First-principles data

Q: What does evGW0 from r²SCAN give for tetragonal Y$_2$ScAlO$_6$ (#77)?
A: The evGW0 direct band gap is 7.56 eV.